| Formula | Space group | Case | Method | Result |
|---|---|---|---|---|
| Hf2IrPtCu2Al2 | P4mm | - | PET-MAD-S 1.6 (machine-learned potential) | configurational energy (P-4m2 ordering taken as zero) 92.82 meV/atom |
| Co5Te8 | C2/m | - | r2SCAN | density of electronic states g(E) within roughly 0.4 eV on either side of the Fermi level 0.405 states/eV per atom; spin polarization P close to the Fermi level -4.25 %; maximum spin magnetic moment on a single atom 1.479 μ_B |
| ordered In0.5Ga0.25Al0.25P | R3m | keeping the In2GaAlAs4 lattice | HSE03 | computed min. direct gap 1.026 eV |
| WCr10 | C2/m | (010) plane strained biaxially by -0.5% | HSEsol | density of electronic states g(E) within roughly 0.4 eV on either side of the Fermi level 0.443 states/eV per atom |